Computed values

According to MACE-MPA-0 (machine-learned potential), Gd2NiAl4Si2 (I4/mmm) has a shear modulus (Hill average) of 57.78 GPa, a Young's modulus (Hill average) of 144.0 GPa, an elastic constant C11 of 162.2 GPa, an elastic constant C12 of 54.58 GPa, an elastic constant C13 of 56.29 GPa and an elastic constant C33 of 196.3 GPa.